{"formula": "hexagonal ZrTiN₂", "sg": "#187", "case": "neutral titanium vacancy (VTi), 36-atom simulation cell", "xc": "DFT (PBE)", "mean density of states in a window of roughly ±0.4 eV centred on E_F [states/eV per atom]": 0.310}